Simulation summary

Calculations on Ru in P6₃/mmc, #194 (relaxed [2-1-10] tensile loading at a fixed hydrostatic pressure of −2 GPa, stress and strain measured from equilibrium at that pressure) with r2SCAN meta-GGA yield an interatomic distance for the most elongated Ru–Ru neighbor pair under 12.5% tensile strain of 3.049 Å, an interatomic distance for the most elongated Ru–Ru neighbor pair under 13.8% tensile strain of 3.083 Å and an interatomic distance for the most elongated Ru–Ru neighbor pair under 15% tensile strain of 3.116 Å. Calculations on RuAl in Pm-3m, #221 (relaxed [100] tensile loading at a fixed hydrostatic pressure of −2 GPa, stress and strain measured from equilibrium at that pressure) with r2SCAN meta-GGA yield an interatomic distance for the most elongated Ru–Ru neighbor pair under 12.5% tensile strain of 3.364 Å, an interatomic distance for the most elongated Ru–Ru neighbor pair under 15% tensile strain of 3.439 Å, an interatomic distance for the most elongated Ru–Ru neighbor pair under 16.4% tensile strain of 3.482 Å, an interatomic distance for the most elongated Ru–Ru neighbor pair under 17.5% tensile strain of 3.513 Å, an interatomic distance for the most elongated Ru–Ru neighbor pair under 18.1% tensile strain of 3.532 Å and an interatomic distance for the most elongated Ru–Ru neighbor pair under 18.8% tensile strain of 3.551 Å.